| crystal | symmetry | system | method | average volume per atom [Å³/atom] |
|---|---|---|---|---|
| CN2Nb2W | #71 | - | PBEsol | 10.6 |
| Al3GaN4 | #221 | at 12 GPa | PBEsol | 8.2 |